{"formula": "gas-phase reaction e + WH₂Cl → WHCl + H⁺ + 2e", "xc": "ωB97M-V//ωB97X-D3(BJ)", "remark": "not checked against measurements", "thermochemical threshold energy at 0 K [eV]": 16.44}
{"formula": "gas-phase ion-pair formation e⁻ + Rh(OMe) → Rh⁺ + OCH3⁻ + e⁻", "xc": "r2SCAN-D4//ωB97X-D3(BJ)", "remark": "not checked against measurements; an atom's spin-orbit lowering may be too small", "thermochemical threshold energy at 0 K [eV]": 8.83}
{"formula": "dissociative electron attachment to gas-phase GeH₂(OH) yielding H⁻ and GeH(OH)", "xc": "r2SCAN-D4//ωB97X-D3(BJ)", "remark": "not checked against measurements", "thermochemical threshold energy at 0 K [eV]": 1.25}
{"formula": "gas-phase dissociative ionization e⁻ + Si(NHtBu) → Si + NHtBu⁺ (rearranged) + 2 e⁻", "xc": "r2SCAN-D4//ωB97X-D3(BJ)", "remark": "not checked against measurements", "thermochemical threshold energy at 0 K [eV]": 9.11}
{"formula": "gas-phase dissociative electron attachment e⁻ + MoO2Cl(NMe2) → MoOCl(NMe2)⁻ + O", "xc": "PBE0-D3(BJ)//ωB97X-D3(BJ)", "remark": "not checked against measurements", "thermochemical threshold energy at 0 K [eV]": 5.12}
{"formula": "gas-phase dissociative electron attachment e⁻ + YMeCl2 → YMeCl + Cl⁻", "xc": "r2SCAN-D4//ωB97X-D3(BJ)", "remark": "not checked against measurements", "thermochemical threshold energy at 0 K [eV]": 1.75}
{"formula": "the gas-phase ion-pair formation e⁻ + BH2(NMe2) → BH(NMe2)⁺ + H⁻ + e⁻", "xc": "CCSD(T)//ωB97X-D3(BJ)", "remark": "not checked against measurements", "thermochemical threshold energy at 0 K [eV]": 10.18}
{"formula": "the gas-phase dissociative ionization e⁻ + SiCl(NMe2)2 → Si(NMe2)2 + Cl⁺ + 2 e⁻", "xc": "r2SCAN-D4//ωB97X-D3(BJ)", "remark": "not checked against measurements", "thermochemical threshold energy at 0 K [eV]": 16.20}
{"formula": "gas-phase ion-pair formation e⁻ + SiH2(SiMe3) → SiH(SiMe3)⁺ + H⁻ + e⁻", "xc": "ωB97M-V//ωB97X-D3(BJ)", "remark": "not checked against measurements", "thermochemical threshold energy at 0 K [eV]": 9.67}
{"formula": "dissociative electron capture by gaseous CBrI₃ to give CBrI₂⁻ and atomic iodine", "xc": "r2SCAN-D4//ωB97X-D3(BJ)", "remark": "not checked against measurements", "thermochemical threshold energy at 0 K [eV]": -1.00}
{"formula": "the gas-phase dissociative electron attachment e⁻ + MnF3 → MnF2 + F⁻", "xc": "B2GP-PLYP-D3(BJ)//ωB97X-D3(BJ)", "remark": "not checked against measurements", "thermochemical threshold energy at 0 K [eV]": -0.43}
{"formula": "gas-phase reaction e + AsH₂Br → AsHBr + H⁺ + 2e", "xc": "PBE0-D3(BJ)//ωB97X-D3(BJ)", "remark": "not checked against measurements", "thermochemical threshold energy at 0 K [eV]": 16.47}